Computed values

formula, space group, theory, remark, ΔE_mix vs. Amm2 CrNi5 and Amm2 CrMn5 [meV atom⁻¹]
orthorhombic CrMnNi4, Amm2, GGA-PBEsol, doubtful: the cell and its end members may not have kept one structure, -1.053